Simulation summary

When the (100) surface of B11 ZrAg in P4/nmm (5.2 Å film) is calculated with DFT (PBEsol), the density of states within about 0.2 eV of the Fermi level is 0.938 states/eV per atom.